DFT results

## 2H-WSe2 (space group P63/mmc), Cu on W's site
r2SCAN+rVV10 with HSE06 band edges results
zero phonon line (electron capture at charge 0): 0.82 eV
relaxation energy (electron capture at charge 0): 0.05 eV
emission peak if radiative (electron capture at charge 0): 0.76 eV
emission width at 300 K (electron capture at charge 0): 0.13 eV

## HfSiO4 (space group I41/amd), P on Si's site next to Ti on Hf's site
PBE0 results
transition level above valence band (+1/0): 3.74 eV
transition level above valence band (0/-1): 6.30 eV
transition level above valence band (-1/-2): 6.36 eV
transition level above valence band (-2/-3): 6.81 eV